Calculated properties

boron-doped diamond (C) with [B] = 10^19 cm⁻³ grown at 1700 °C | Our DFT code (r²SCAN) | decimal logarithm of the hole number density per cubic centimetre: 17.80 | solute supersaturation Δμ: -1.06 eV
WSe2-based alloy (WS2 fraction: 30%, dopant: Ta, doping level: 10^20.68/cm³, growth temp.: 650 °C, anion share: 0.7) | VASP (PBEsol) | decimal logarithm of the hole number density per cubic centimetre: 20.68 | acceptor ionization energy EA: 0.0881 eV | log10 concentration at the solubility limit (at./cm³): 20.85 | solute supersaturation Δμ: -0.0927 eV
GeSi grown at 800 °C with 10% Si and Ga doping of 10^19.25 cm⁻³ | Our DFT code (r²SCAN) | decimal logarithm of the hole number density per cubic centimetre: 19.25 | acceptor ionization energy EA: 0.0116 eV
WSe2, doped with 10^20.3 cm⁻³ Nb, grown at 480 °C with anion share 0.7 | VASP (PBEsol with hybrid band edges) | decimal logarithm of the hole number density per cubic centimetre: 20.30 | acceptor ionization energy EA: 0.139 eV | solute supersaturation Δμ: 0.0733 eV
lithium-doped SnS with a dopant concentration of 10^18.32 cm⁻³, annealed at 250 °C after growth at 350 °C, an anion share of 1 and a hydrogen partial pressure of 10^−2 bar | HSE (33% exact exchange) defect energies in mass action (remark: hydrogen from H2 or its compound with the anion, whichever gives it the lower chemical potential) | decimal logarithm of the hole number density per cubic centimetre: 18.54 | log10 concentration at the solubility limit (at./cm³): 19.50 | solute supersaturation Δμ: -0.277 eV
(Be, Te)-codoped GaAs (10^19.85 and 10^18.8 cm⁻³, respectively) grown at 1000 °C with anion share 0.65 under a hydrogen partial pressure of 10^−1 bar and post-annealed at 475 °C | VASP (PBEsol) | decimal logarithm of the hole number density per cubic centimetre: 19.81 | acceptor ionization energy EA: 0.0202 eV | log10(compensating charge concentration [cm^-3]): 18.57 | solute supersaturation Δμ: -0.448 eV
nitrogen-doped MgTe containing 10 mol% ZnTe, with a dopant concentration of 10^15.6 cm⁻³, after growth in 10^0 bar of hydrogen at 600 °C and anion share 0.7 followed by annealing at 600 °C | Our DFT code (r²SCAN) | decimal logarithm of the hole number density per cubic centimetre: 15.47 | solute supersaturation Δμ: -0.120 eV
Al-doped 4H-SiC (10^17.9 cm⁻³) grown at 1750 °C with an anion share of 1 | VASP (PBEsol) | decimal logarithm of the hole number density per cubic centimetre: 17.38 | log10(compensating charge concentration [cm^-3]): 13.04 | solute supersaturation Δμ: -1.42 eV
lithium-doped ZnTe with a dopant concentration of 10^19.1 cm⁻³, grown at 800 °C and anion share 0.9 | HSE (33% exact exchange) defect energies in mass action | decimal logarithm of the hole number density per cubic centimetre: 18.93 | log10(compensating charge concentration [cm^-3]): 18.11 | solute supersaturation Δμ: -0.160 eV
Li/S co-doped CdTe (Li: 10^20.7 cm⁻³, S: 10^20.5 cm⁻³, growth temperature: 1000 °C, anion share: 1) | VASP (PBEsol) | decimal logarithm of the hole number density per cubic centimetre: 20.10 | log10(compensating charge concentration [cm^-3]): 20 | log10 concentration at the solubility limit (at./cm³): 20.57 | solute supersaturation Δμ: 0.0175 eV
cadmium-doped GaSe with a dopant concentration of 10^18.3 cm⁻³, grown at 900 °C and anion share 1 | Our DFT code (r²SCAN) | decimal logarithm of the hole number density per cubic centimetre: 17.70 | log10(compensating charge concentration [cm^-3]): 14.59 | solute supersaturation Δμ: 0.105 eV
Zn/O co-doped GaAs (Zn: 10^19 cm⁻³, O: 10^17.5 cm⁻³, growth temperature: 875 °C, anion share: 0.5) | VASP (PBEsol with hybrid band edges) | decimal logarithm of the hole number density per cubic centimetre: 18.99 | log10(compensating charge concentration [cm^-3]): 17.27 | solute supersaturation Δμ: 0.771 eV
ZnTe-based alloy (CdTe fraction: 10%, dopant: As, doping level: 10^19.35/cm³, growth temp.: 500 °C, anion share: 0.5) | VASP (PBEsol with hybrid band edges) | decimal logarithm of the hole number density per cubic centimetre: 19.18 | acceptor ionization energy EA: 0.0519 eV | log10(compensating charge concentration [cm^-3]): 18.57 | solute supersaturation Δμ: 0.537 eV
CuI with 20% CuBr, doped with 10^17.3 cm⁻³ Li, grown at 350 °C with anion share 0.4 | VASP (PBEsol with hybrid band edges) | decimal logarithm of the hole number density per cubic centimetre: 18.20 | log10(compensating charge concentration [cm^-3]): 18.69
cubic-phase BN containing 10^18.78 Be atoms/cm³ after growth in 10^0 bar of hydrogen at 900 °C (anion share 1) | Our DFT code (r²SCAN) (remark: hydrogen from H2 or its compound with the anion, whichever gives it the lower chemical potential) | decimal logarithm of the hole number density per cubic centimetre: 18.09 | solute supersaturation Δμ: 0.469 eV
3C polytype of SiC containing 10^19 Ga dopant atoms/cm³ after growth at 2200 °C with anion share 1 | Our DFT code (r²SCAN) | decimal logarithm of the hole number density per cubic centimetre: 18.62 | acceptor ionization energy EA: 0.123 eV | solute supersaturation Δμ: -0.641 eV
Ge, doped with 10^20.45 cm⁻³ Ga and 10^20 cm⁻³ Sn, grown at 750 °C | Our DFT code (r²SCAN) | decimal logarithm of the hole number density per cubic centimetre: 20.45 | log10 concentration at the solubility limit (at./cm³): 20.85 | solute supersaturation Δμ: -0.298 eV
Si:In (N_In = 10^16 cm⁻³, T_growth = 1200 °C) | Our DFT code (r²SCAN) | decimal logarithm of the hole number density per cubic centimetre: 15.98 | acceptor ionization energy EA: 0.0846 eV
CdTe-based alloy (CdSe fraction: 35%, dopant: P, doping level: 10^18.8/cm³, growth temp.: 1000 °C, anion share: 0.5) | VASP (PBEsol with hybrid band edges) | decimal logarithm of the hole number density per cubic centimetre: 16.34 | log10(compensating charge concentration [cm^-3]): 18.68 | log10 concentration at the solubility limit (at./cm³): 18.16 | solute supersaturation Δμ: 0.258 eV
tantalum-doped WS2 with a dopant concentration of 10^19.8 cm⁻³, grown at 650 °C and anion share 0.3 | Our DFT code (r²SCAN) | decimal logarithm of the hole number density per cubic centimetre: 19.80 | solute supersaturation Δμ: -0.313 eV
CuScO2, doped with 10^20.4 cm⁻³ Ca, grown at 950 °C with anion share 0.6 and copper share 1 | HSE06 defect energies in mass-action equilibrium | decimal logarithm of the hole number density per cubic centimetre: 19.49 | solute supersaturation Δμ: 0.286 eV
niobium-doped MoTe2 with a dopant concentration of 10^20.7 cm⁻³, annealed at 425 °C after growth at 425 °C, an anion share of 0.3 and a hydrogen partial pressure of 10^0 bar | VASP (PBEsol) | decimal logarithm of the hole number density per cubic centimetre: 20.70 | acceptor ionization energy EA: 0.0592 eV | solute supersaturation Δμ: -0.231 eV
Ge:Ga (N_Ga = 10^20.04 cm⁻³, T_growth = 700 °C) | HSE with exchange set by host (25% Si, 33% Ge) | decimal logarithm of the hole number density per cubic centimetre: 20.04 | log10 concentration at the solubility limit (at./cm³): 20.56 | solute supersaturation Δμ: -0.324 eV
beryllium-doped GaSb with a dopant concentration of 10^19.65 cm⁻³, grown at 700 °C and anion share 0.54 | VASP (PBEsol) | decimal logarithm of the hole number density per cubic centimetre: 19.71 | acceptor ionization energy EA: 0.0100 eV | log10(compensating charge concentration [cm^-3]): 15.08 | log10 concentration at the solubility limit (at./cm³): 20.41 | solute supersaturation Δμ: -0.377 eV